When gaseous La(NEtMe)2(OH)⁺ (doublet, cation of: bis(ethylmethylamido)(hydroxo)lanthanum) is calculated with ωB97X-D3(BJ), the highest Hirshfeld spin population on one ethylmethylamido ligand is 0.96 and the integrated spin density on the OH ligand (Hirshfeld partitioning) is 0.01.